{"formula": "chalcopyrite AgGaSe2", "sg": "I-42d", "case": "Pb substituting for Ag, 1 in 8", "xc": "GGA-PBE", "lattice parameter a [Å]": 6.127, "cell length c [Å]": 11.37, "average bond length at the dopant site (4 nearest neighbors) [Å]": 2.939, "volume change per atom [%]": 3.686}
{"formula": "K4Br3Cl", "sg": "Im-3m", "xc": "GGA-PBEsol", "lattice parameter a [Å]": 7.780}